Computed values

* monoclinic K2RhH2F8 in P2_1/c: DFT-r2SCAN electric field gradient V_zz at K -1.06 ×10²¹ V/m², EFG asymmetry (K) 0.36, absolute value of eQV_zz/h at the potassium nucleus 1.54 MHz, position of the highest-frequency peak in the potassium NQR spectrum 0.786 MHz, electric field gradient V_zz at Rh -19.3 ×10²¹ V/m², EFG asymmetry (Rh) 0.05
* DyAsS in Pnma: DFT-HSE06 (remark: 4f levels left out) calculated energy band gap 0.00 eV
* monoclinic C12H12BrP in C2/m: DFT-HSE06 calculated energy band gap 3.98 eV
* orthorhombic Y-Bi compound YBi3 in Pmm2: r²SCAN+rVV10 interband contribution to ε_2 at 3 eV 14, interband contribution to ε_2 at 5 eV 7.6
* monoclinic Ba2SiS4 in P2_1/c: r²SCAN with spin–orbit coupling spin-orbit-induced spin splitting in the valence band 0.00 meV, valence-band spin-splitting constant 0.00 eV Å, conduction-band spin splitting 0.00 meV, spin-splitting coefficient α for conduction electrons 0.00 eV Å
* tetragonal silver beryllium tin selenide Ag2BeSnSe4 in I-42m: r²SCAN+rVV10 energy separation between the two highest valence bands 0.00 eV
* orthorhombic Mo-Co-Ru compound MoCo2Ru in Pmm2: DFT-r2SCAN electric field gradient V_zz at Mo 2.24 ×10²¹ V/m², EFG asymmetry (Mo) 0.90, absolute value of eQV_zz/h at the molybdenum nucleus 1.19 MHz, position of the highest-frequency peak in the molybdenum NQR spectrum 0.320 MHz, electric field gradient V_zz at Ru 0.94 ×10²¹ V/m², EFG asymmetry (Ru) 0.99
* trigonal cesium yttrium vanadium chloride CsYVCl6 in P312: r²SCAN+U+rVV10 magnetic moment per atom 0.33 μB per atom
* rhombohedral Sc-Pd-Ag-Zn compound Sc4Pd2AgZn in R-3m: DFT-r2SCAN plasma frequency 4.68 eV, root-mean-square Fermi velocity 4.97 ×10⁵ m/s, resistivity–mean free path product (ρλ) 11.8 ×10⁻¹⁶ Ω m², ω_p,min 4.50 eV, ω_p,max 4.76 eV, ρλ product along the best axis 11.4 ×10⁻¹⁶ Ω m²
* Ca5CdSe6 in C2/m: r²SCAN+rVV10 average QTAIM atomic volume of Ca 13.7 Å³, average QTAIM atomic volume of Cd 18.4 Å³, average QTAIM atomic volume of Se 36.1 Å³
* monoclinic zirconium carbide Zr6C5 in C2/c: DFT-r2SCAN elastic constant C46 -9.2 GPa
* monoclinic potassium zinc palladium chloride KZnPdCl6 in C2: r²SCAN+rVV10 electron effective mass 15.00 m0